Computed values

* Ca2Pd3Ga4Si (P-4m2, no. 115): DFT-r2SCAN PDOS(EF) of calcium 3d orbitals per eV per atom of Ca 0.35, PDOS(EF) of palladium 4d orbitals per eV per atom of Pd 0.23, PDOS(EF) of gallium 4s orbitals per eV per atom of Ga 0.063, PDOS(EF) of gallium 4p orbitals per eV per atom of Ga 0.44, PDOS(EF) of silicon 3p orbitals per eV per atom of Si 0.23
* CeYb3S6 (P2_1/m, no. 11): r2SCAN+rVV10 μ_0M_s 0.10 T, P(EF) -98 %
* Ta3W (P4/mmm, no. 123): DFT-r2SCAN (remark: metallic, and in good metals electrons carry most of the heat) electronic thermal conductivity κe at 300 K estimated using the Wiedemann-Franz law 66 W/(m K), K/G 3.28, longitudinal acoustic velocity 4.31 km/s, vt 2.01 km/s, average sound speed v_avg 2.26 km/s, θ_Debye 260 K, κ_min 0.69 W/(m K)
* LiAc2FeO6 (Fm-3m, no. 225): r2SCAN+U magnetic moment per atom 0.00 Bohr magnetons per atom